Computed values

| crystal | space group | case | functional | result |
|---|---|---|---|---|
| LaPdAg2 | #160 | constrained to the LaPdCu2 lattice | MN12-L | near-Fermi-level density of states (DOS, window half-width ≈ 0.2 eV) 0.428 states/eV per atom; ⟨vF⟩ 5.394 10⁵ m/s |
| Mg2NiAu4 | #139 | - | r2SCAN+rVV10 | near-Fermi-level density of states (DOS, window half-width ≈ 0.2 eV) 0.294 states/eV per atom |
| LuZr4 | #87 | - | DFT-r2SCAN | near-Fermi-level density of states (DOS, window half-width ≈ 0.2 eV) 1.453 states/eV per atom; Drude plasma energy ħω_p averaged over directions 4.486 eV; intraband plasma energy for polarisation parallel to the basal plane 4.503 eV; ωp ∥ c 4.452 eV; orientation-averaged ρλ product 9.335 10⁻¹⁶ Ω m²; ab-plane ρ × λ 9.424 10⁻¹⁶ Ω m² |
| W2TiSe4Te2 | #156 | - | vdW-DF3-opt2 | near-Fermi-level density of states (DOS, window half-width ≈ 0.2 eV) 0.478 states/eV per atom |
| In2Te | Cmcm | - | MS0 | near-Fermi-level density of states (DOS, window half-width ≈ 0.2 eV) 0.394 states/eV per atom |
| YPd2Ga | #194 | at 9 GPa | LDA+SOC | near-Fermi-level density of states (DOS, window half-width ≈ 0.2 eV) 0.513 states/eV per atom |
| Hf3BN2 | Immm | -2.25% biaxial strain in the (001) plane | DFT-r2SCAN | near-Fermi-level density of states (DOS, window half-width ≈ 0.2 eV) 0.219 states/eV per atom; average in-plane stress (tensile positive) -13.04 GPa |
| HfNb5 | #12 | - | DFT-PBEsol | near-Fermi-level density of states (DOS, window half-width ≈ 0.2 eV) 1.435 states/eV per atom; modulus of rigidity (Hill average) 31.12 GPa; aggregate Young's modulus Y (VRH) 87.83 GPa; νH 0.411; aggregate compressional wave velocity VP 4.577 km/s; aggregate shear-wave velocity VS 1.778 km/s |